{"formula": "wet-chemical oxidation of SiGe by aqueous H2O2 as modeled at the Ge-Ge bond of the Ge(GeH3)(SiH3)(OH)-GeH3 cluster", "case": "with 3 extra water molecules treated explicitly, 1 mol L⁻¹ etchant, oxidation via a multistep mechanism", "xc": "r²SCAN-D4/SMD//B3LYP-D4", "remark": "this method missed its lab check; in ωB97M-V/SMD it lies below a neighboring minimum, so is no barrier from that side", "relative Gibbs free energy of TS1 (Ge-O bond forming and 3 H transfers, 25 °C, separated reactants set to zero) [kJ mol⁻¹]": 89.9}